Simulation summary

Q: What does HSE06@PBE give for ordered Cd₀.₅Zn₀.₅C₂N₂S₂ in No. 82 (-1.2% uniaxial strain along [001])?
A: The calculated lowest direct bandgap is 4.962 eV.

Task: estimate the GW (G0W0@PBEsol) result for ordered In₀.₅Ga₀.₅S₀.₂₅Se₀.₇₅ in No. 156 (+1.5% uniaxial strain along [1-100]).
Answer: calculated lowest direct bandgap 0.783 eV